Calculated properties

- Nb4C2SiGe (11-20) (P-6m2), film 4.8 angstroms in thickness: PET-OMAD-S (machine-learned potential) surface energy 2.48 J/m²